Computed values

Formula & Symmetry & System & Theory & Lattice thermal conductivity along the c axis at 100 K (BTE, r2SCAN) [W/m·K] \\
\hline
Ba4Ta2O9 & P321 & temperature: 100 & r²SCAN & 4.27 \\
K$_{3}$BAs$_{2}$ & C2/c, #15 & temperature: 100 & r²SCAN & 2.47 \\
chalcopyrite MgGeAs$_{2}$ & - & temperature: 100 & r²SCAN & 69.73 \\